Simulation summary

DFT-HSE06 gives Mg2ScPd3 (P4/mmm) (+3% uniaxial strain along [110]) a density of states within about 0.2 eV of the Fermi level of 0.270 states/eV per atom and a uniaxial stress, positive in tension of 4.729 GPa. r2SCAN-L predicts that LaZnSi (P-6m2) (+3% biaxial strain in the (0001) plane, other dimensions held) has a density of states within about 0.2 eV of the Fermi level of 0.673 states/eV per atom, a mean Fermi velocity of 3.372 10⁵ m/s, an energy relative to the unstrained cell of 22.88 meV/atom and a mean in-plane stress, positive in tension of 5.545 GPa. vdW-DF2 gives SnTaZrSe$_6$ (P3m1) a density of states within about 0.2 eV of the Fermi level of 0.366 states/eV per atom. WC gives TaHfInC (P-3m1) (on the lattice of TaNbInC) a density of states within about 0.2 eV of the Fermi level of 0.289 states/eV per atom. optB88-vdW predicts that ordered Zr$_{0.5}$Ti$_{0.5}$Se$_2$ (P2/m) (-2% uniaxial strain along [010]) has a density of states within about 0.2 eV of the Fermi level of 0.212 states/eV per atom. rSCAN predicts that ZnAg$_2$GeTe$_4$ (I$\bar{4}$2m) has a density of states within about 0.2 eV of the Fermi level of 0.062 states/eV per atom. DFT-HSE06 predicts that TiTa$_3$C$_2$ (Pm) has a density of states within about 0.2 eV of the Fermi level of 0.412 states/eV per atom. DFT-r2SCAN predicts that Si2Ge3C (Imm2) (+0.75% shear strain between [010] and [100]) has a density of states within about 0.2 eV of the Fermi level of 0.025 states/eV per atom, an energy relative to the unstrained cell of 0.181 meV/atom and a shear stress of 0.433 GPa.